Calculated properties

Crystal	Symmetry	Method	Bulk modulus [GPa]
PdNi6	C2/m	EAM (force field)	167